Calculated properties

- α-Al2O3(0001) with mixed termination after chlorination, 5.1 terminal Cl and 5.1 bridging OH per square nanometre, Si atom (in SiH3; bonded to 3 H, and to 3 O of the surface) of the adsorbed product of the step O-H* + SiH3(NiPr2) → O-SiH3* + HNiPr2, surface coverage 0.73 nm⁻²: PBEsol ΔSCF on r²SCAN+rVV10 geometries (remark: its lab check passed, but had no case like this; the product may have lower forms) core-level Si 2p3/2 binding energy (from the vacuum level of the adsorbate-free surface, calibrated to one measured line) 108.10 eV